Computed values

With DFT-HSE06, we obtain for Cu on Zr's site in ZrO2 (Pca21) a dNN(Cu–O) at q = -1 of 1.94 angstrom, a copper displacement from the lattice site in the -1 charge state of 0.32 angstrom, a dNN(Cu–O) at q = -2 of 1.98 angstrom, a copper displacement from the lattice site in the -2 charge state of 0.27 angstrom, a dNN(Cu–O) at q = -3 of 1.93 angstrom and a copper displacement from the lattice site in the -3 charge state of 0.92 angstrom. Calculations on Cu at an interstitial site (Cuᵢ) in cubic Y₂O₃ (Ia-3) with DD-RSH-CAM (remark: the guest may have taken a host atom's site) yield a dNN(Cu–O) at q = -1 of 2.01 angstrom.